DFT results

Task: estimate the PET-OMat-S (machine-learned potential) result for tetragonal Ta3NbMo2 (space group P4/mmm).
Answer: formation energy per atom -0.1 eV per atom